HfPtPdZn in I$\bar{4}$m2 by PET-OMAD-S (machine-learned potential) -> ΔH$_f$ -0.8 eV per atom
TaNb2Si6 in C222 by TPSS (remark: doubtful: it includes the strain energy of another functional's geometry) -> ΔH$_f$ -0.6 eV per atom
Mg$_2$Y$_2$HgAu$_3$ in I4mm by PET-MAD-S 1.6 (machine-learned potential) -> ΔH$_f$ -0.7 eV per atom
TiNbAlC in P6$_3$mc by DFT (PBEsol) -> ΔH$_f$ -0.7 eV per atom
V2IrRh5 in I4/mmm by RPA@r²SCAN -> ΔH$_f$ -0.5 eV per atom
VAg in Pmma by hybrid DFT (HSE06) (remark: doubtful: it includes the strain energy of another functional's geometry) -> ΔH$_f$ 0.5 eV per atom
KSrSb in P4/nmm by AM05 -> ΔH$_f$ -0.8 eV per atom
WRu$_5$Si$_4$ in P4/mmm by AM05 -> ΔH$_f$ -0.6 eV per atom
YNiSi in P-6m2 by hybrid DFT (HSE06) (remark: doubtful: it includes the strain energy of another functional's geometry) -> ΔH$_f$ -0.8 eV per atom
W4TiC5 in Amm2 by DFT (PBEsol) -> ΔH$_f$ -0.2 eV per atom
TiNbVBi in I4/mmm by DFT (r2SCAN) -> ΔH$_f$ 0.0 eV per atom
Ag2ZnSnTe4 in I-42m by DFT-LDA (remark: doubtful: it includes the strain energy of another functional's geometry) -> ΔH$_f$ -0.1 eV per atom
MgAl2HfO6 in R3 by SevenNet-l3i5 (machine-learned potential) -> ΔH$_f$ -3.1 eV per atom
ordered Cd$_{0.8}$Zn$_{0.2}$Se$_{0.2}$Te$_{0.8}$ in R3m by r²SCAN+rVV10 -> ΔH$_f$ -0.5 eV per atom
PbCO2Cl in C2/m by DFT (PBEsol) -> ΔH$_f$ -1.3 eV per atom
PdPt$_2$As$_2$ in R$\bar{3}$m by MS1 -> ΔH$_f$ -0.4 eV per atom
Rb2CuAuC4 in Pmmm by DFT (PBEsol) -> ΔH$_f$ 0.3 eV per atom
Ti$_3$VC$_2$As$_2$ in P3m1 by DFT (PBEsol) -> ΔH$_f$ -0.9 eV per atom
GaAlNP in R3m by DFT (PBEsol) -> ΔH$_f$ -0.4 eV per atom
Cd$_3$Zn$_2$Al in Cmmm by PBEsol+D3(BJ) (remark: doubtful: it includes the strain energy of another functional's geometry) -> ΔH$_f$ 0.2 eV per atom
CoGeSTe in Cm by hybrid DFT (HSE06) -> ΔH$_f$ 0.0 eV per atom
V$_2$W in P$\bar{3}$m1 by PET-MAD-S 1.6 (machine-learned potential) -> ΔH$_f$ -0.1 eV per atom
HfCuNi in I4mm by PET-OMat-S (machine-learned potential) -> ΔH$_f$ -0.4 eV per atom
Zr2N in R-3m by hybrid DFT (HSE06) -> ΔH$_f$ -1.3 eV per atom
ordered Mg$_{0.5}$Zn$_{0.5}$Lu in P4/mmm by DFT (PBEsol) -> ΔH$_f$ -0.2 eV per atom
TiCo$_5$S$_6$ in P$\bar{3}$1m by hybrid DFT (HSE06) -> ΔH$_f$ -0.4 eV per atom
AuPd$_2$In in P4/mmm by DFT-LDA -> ΔH$_f$ -0.5 eV per atom
Ti$_2$HgI$_2$Br$_2$ in C2/m by DFT-LDA -> ΔH$_f$ -1.1 eV per atom
As$_2$S$_2$Se in Pnnm by DFT (PBEsol) -> ΔH$_f$ -0.1 eV per atom
ordered HgS$_{0.4}$Se$_{0.6}$ in Imm2 by DFT-LDA (remark: doubtful: it includes the strain energy of another functional's geometry) -> ΔH$_f$ -0.2 eV per atom
Ga3AlAsP3 in Pmm2 by mBEEF -> ΔH$_f$ -0.5 eV per atom
BaZnO$_2$ in Cmcm by DFT (r2SCAN) -> ΔH$_f$ -2.3 eV per atom